Calculated properties

formula, symmetry, theory, formation energy [eV per atom]
ScIn2AlN4, P4/mmm, SevenNet-l3i5 (machine-learned potential), -0.47